First-principles data

| Formula | Space group | System | Method | Remark | Result |
|---|---|---|---|---|---|
| metathesis reaction PtF$_6$ + AlI$_3$ → PtF$_5$I + AlFI$_2$ in the gas phase | - | - | PBE0-D3(BJ)//ωB97X-D3(BJ) | not checked against measurements; strong spin-orbit coupling is left out | enthalpy of reaction at 298 K -210.2 kJ mol⁻¹ |
| argon diffusion along the Σ5 (310)[001] symmetric tilt grain boundary in fcc rhodium | - | - | RPBE | the same calculation in r2SCAN missed its lab check | segregation energy referenced to the solute's lowest-energy site in bulk Rh (negative values favor segregation) -2.08 eV |
| interfacial B in the Ru(0001)/two-layer graphene coincidence supercell | - | substituting for Ru 1.7 Å from the interface plane, one solute atom per 0.82 nm², matched at 13:16 surface cells, rotated by 13.9°, graphene strained by -1% and -1% | r2SCAN+rVV10 | not checked against measurements; an idealized interface, with no sites tried inside the graphene | energy of the segregated solute minus that of the solute on an interstitial site in bulk Ru -0.65 eV |
| rutile SnO2 | P42/mnm | Cr on Sn's site, charge +1, spin 1/2, about D2h symmetry | DD-PBE0 on HSE06 geometries | the ground state is unsure | total spin population on the Cr atoms 1.31 electrons; total spin population on the O atoms -0.34 electrons; total spin population on the Sn atoms 0.04 electrons |
| monoclinic HfO$_2$ | - | substitutional lutetium on the hafnium site paired with substitutional zirconium on the hafnium site, charge -1, atom: O with 1 Zr at 2.00 Å, 1 Hf at 2.09 Å and 1 Lu at 2.15 Å, 2.0 Å from the defect | HSE06 ΔSCF on r2SCAN geometries | such values missed their lab check | O 1s core-level shift relative to the same site in the perfect crystal -0.56 eV; O 1s binding energy minus its site-averaged value in the defect-free lattice -0.82 eV |
| aqueous reaction C2H12O4Si4 (SMILES C[Si]1(C)O[SiH2]O[SiH2]O[SiH2]O1) + H2O → Si(OH)(CH3)2(OSiH2OSiH2OSiH2OH) | - | undissociated molecules at 1 mol/L in pure water, no explicit solvent | r2SCAN-D4/SMD//B3LYP-D4 | checked against only a few measurements | G(products) − G(reactants) at 25 °C 24.9 kJ mol⁻¹ |
| clean MgO(100) surface | - | ligand transfer O* + BBr3 → O-BBr2* + Br*, which hands Br to a top Mg atom (originally bonded to 5 O), 1.41 nm² cell | r2SCAN+rVV10 | not checked against measurements; the ligand ends on another atom; the saddle may be that of another motion | E(TS) − E(adsorbed state) 0.76 eV; transition state energy with respect to the separated reactants -1.62 eV; barrier height for the reverse reaction 0.08 eV |
| a Ge dangling bond (backed by three O) with added F near the interface of GeO2 on Ge(111) | - | 5.9 Å into the amorphous GeO2 from interface 2 | DFT-r2SCAN | one site in one model; its depth differs with its charge; the site was built around H, so may be tight; a lower structure may be missing; not checked against measurements | energy of passivation with F$_2$ molecules as the source or sink of atoms (E$_F$ midway between the Ge VBM and CBM, negative if exothermic) -4.46 eV; defect passivation energy with HF as the reactant and 1/2 H$_2$ as the byproduct (Fermi energy at the center of the germanium bandgap, negative if exothermic) -1.64 eV |
| Mo((CH3)3CN)2(N(CH3)2)2 adsorbed on Mo(321) precovered with 9.0 NH per nm² | - | 1.67 nm² cell | optB88-vdW//rev-vdW-DF2 | the same calculation in rev-vdW-DF2 missed its lab check on clean surfaces; the layer rearranges into a higher form than its reference, and a lower one may exist; it may split as it lands; an adsorbed state may be short-lived; the search may have missed a lower arrangement of the layer | change in adsorption energy relative to the clean surface (positive = weaker binding) 2.29 eV |
| 4H-SiC | P6$_3$mc | substitutional beryllium on the silicon site paired with substitutional vanadium on the silicon site, 4H polytype, charge -2, spin 1/2, on the hexagonal site of Si and the quasi-cubic site of Si, about Cs symmetry | DD-PBE0 on HSE06 geometries | - | total spin population on the Be atoms -0.01 electrons; total spin population on the C atoms -0.06 electrons; total spin population on the Si atoms 0.06 electrons; total spin population on the V atoms 1.01 electrons |
| OH-terminated α-cristobalite SiO$_2$(101) with 4.9 single Si-OH groups per nm² | - | band of the bend of OH bonded to Si (mixed with the Si-O stretch of OH bonded to Si; motion of the slab's own bonds; the higher in wavenumber of 2 such; 4 modes per cell) at the reacting site before the step O-SiMe3* + WF6 → O-WF5* + SiMe3F (earlier: SiMe3(NMe2) binds at O-H and loses NMe2 as HNMe2), 1.6 nm² cell | r2SCAN+rVV10 | such values missed their lab check in r2SCAN+rVV10 | harmonic vibrational frequency of the band's lowest mode 963 1/cm; harmonic wavenumber of the highest mode in the band 984 1/cm |
| amorphous mixed oxide of indium, gallium and zinc in the atomic proportions 3:2:1 | - | O atom (bonded to 1 In, 1 Ga and 2 Zn; 3.88 Å from the defect) at interstitial H (charge -1; as H on metal; nearest metals In at 1.9 Å, In at 2.2 Å, In at 2.7 Å, In at 2.8 Å and Ga at 2.9 Å) | HSE06 on r2SCAN geometries | such values missed their lab check; a learned potential made the glass; usually not the lowest form at this charge | ¹⁷O quadrupolar coupling constant C_Q 2.75 MHz |
| wurtzite AlN | - | substitutional oxygen on the nitrogen site paired with substitutional zirconium on the aluminum site, charge +1, spin 1/2, about Cs symmetry, nucleus: N with 3 Al at 1.87 to 1.88 Å and 1 Zr at 2.21 Å, 2.21 Å from the atom with the most spin | DD-PBE0 on HSE06 geometries | - | isotropic hyperfine parameter A$_{iso}$ of ¹⁴N -2.54 MHz; ¹⁴N anisotropic hyperfine constant b (A∥ = a + 2b) 1.88 MHz; ¹⁴N nuclear quadrupole coupling constant 0.36 MHz; spin density integrated over the atom's Voronoi cell 0.055 electrons |
| ZrSiO$_4$ | I4$_1$/amd | migration of the manganese interstitial, path: the lowest for long-range travel along one line, charge 0 | DFT-HSE06 | an unconfirmed saddle; not checked against measurements | barrier height for migration 0.20 eV; pressure derivative of the migration barrier, dE_m/dP -1.5 Å3 |
| wz-AlN with a cation-site Y concentration of 33.3% | - | (0001) film at +1% biaxial strain, one quasi-random Al32Y16N48 cell, uniform polarization reversal through the layered hexagonal structure | DFT-PBEsol | the same calculation in r2SCAN+rVV10 missed its lab check; real films switch at far lower fields | intrinsic switching field from the maximum slope of the energy path, forward 23.1 MV/cm; theoretical intrinsic coercivity from the steepest slope of the polarization-reversal path, backward 23.3 MV/cm |
| Ge-doped Σ11 (113)[1$\bar{1}$0] symmetric tilt grain boundary in fcc Ir | - | one solute atom per 0.86 nm² | DFT-r2SCAN | not checked against measurements | E(solute at its as-cleaved free-surface site) − E(solute on a substitutional site in bulk Ir) -2.09 eV |
| low-density amorphous structure of InGaZnO$_4$ at 4.75 grams per cubic centimetre | - | O atom (neighbours Ga at 1.80 Å (which has 4 O), Ga at 1.84 Å (4 O), Zn at 2.03 Å (4 O)), defect-free, quenched sample 6, 1 eV broadening, energy scale calibrated to ZnO's measured peak | LAK with a full core hole on r2SCAN geometries | such values missed their lab check; a learned potential made the glass | oxygen K-edge photoabsorption onset (defined by σ reaching 0.25 Mb) 532.08 eV; intensity-weighted mean energy of the O K-edge absorption (528–548 eV) 538.61 eV; oxygen K-shell absorption peak energy E$_p$ (only peak) 536.3 eV |
| NiSi(010) (Pnma, b < a and b < c) with 7.1 O atoms per nm² adsorbed on the clean surface | - | removal of one surface atom as SiO(g), 1.13 nm² cell | RPBE//r2SCAN+rVV10 | not checked against measurements; a rebuilt layer, which a real surface needn't reach; an upper bound; the starting surface has a lower form | E$_{rem}$, lowest value among the sites found, any ligands sourced from the surface 3.33 eV |
| CH$_2$C_ads → CHC_ads + H_ads on aluminum-terminated Ni$_2$Al$_3$(10$\bar{1}$1) | - | - | rev-vdW-DF2 | not checked against measurements | reaction energy at infinite separation of the adsorbed species 0.59 eV |
| bilayer of boron phosphide on MoSSe (S-Mo-Se from the bottom) in AbA Cb stacking | - | sites lettered from the bottom, anions in capitals, strained to a common lattice | HSE06-D3(BJ) on r2SCAN+rVV10 geometries | not checked against measurements; sensitive to the layer spacing, which this method didn't relax | ΔE relative to AbA Ba stacking -31.82 meV per unit cell |
| formation of [PtBr(H$_2$O)$_3$]⁺ from [Pt(H$_2$O)$_4$]²⁺ and Br⁻ in water with loss of H$_2$O | - | - | ωB97M-V/C-PCM//B3LYP-D4 with no outer waters | the same calculation in ωB97M-V/SMD missed its lab check | log K for binding at 25 °C 17.2 |
| amorphous In-Ga-O with In:Ga = 3:1 | - | In atom (bonded to 5 O; to 6 O without the defect; 3.20 Å from the defect) at interstitial H (charge +1; as a hydroxyl; nearest metals Ga at 2.5 Å, In at 2.5 Å, In at 2.6 Å, In at 2.6 Å and In at 3.1 Å) | DFT-r2SCAN | such values missed their lab check, which had only other elements; a learned potential made the glass | quadrupole coupling constant C_Q of ¹¹⁵In 345 MHz; quadrupole asymmetry parameter η 0.44 |
| one O2 molecule on free-standing monolayer 1H-MoS2 with one Mo vacancy | - | in its physisorption well | rev-vdW-DF2 on r2SCAN+rVV10 geometries | the molecule can also react with the sheet | total spin moment M$_s$ 2 Bohr magnetons |
| the aqueous cleavage of the Hf-N bond of HfF3-NHHf(OH)3 (a cluster model of the oxidised surface of a nitride of Hf) by HF with H3O⁺ | - | 3 further explicit waters, etchant at 1 mol/L, its parts already together, a path on which the metal first binds the new group | ωB97M-V/SMD//B3LYP-D4 | this method missed its lab check; the metal has fewer neighbors than in many solids, so may react far more easily than its film; the metal may hold too few waters; ωB97M-V's barriers on metals are below measured ones; forms with a further bridge, which can be much lower, were left out | largest free energy barrier at 25 °C measured from the reactants or any preceding minimum 48.7 kJ mol⁻¹; base-10 logarithm of the per-bond Eyring rate in s⁻¹ at 25 °C and a pre-associated etchant concentration of 1 mol L⁻¹ 4.3 |